Computed values

According to r²SCAN+rVV10 shifted to the HSE06 gap, PtS2 (space group R-3m) has a theoretical blueshift of the absorption onset from the bandgap of 0.33 eV, an absorption threshold for vertical transitions at α = 10 μm⁻¹ of 2.18 eV and a limiting efficiency of a 0.5-micrometre-thick solar cell based on the direct absorption spectrum of 20.4 %. According to HSE06, SrMn(SeO3)2 (space group #14) has a theoretical minimum vertical gap between the valence and conduction bands of 4.89 eV.